formula; symmetry; method; r.m.s. velocity on the Fermi surface [10⁵ m/s]; plasma frequency ωp along a [eV]; plasma frequency ωp along b [eV]; plasma frequency along the c axis [eV]
AlZn2Ag; R-3m, rhombohedral; r²SCAN; 12.06; 8.53; 8.53; 7.50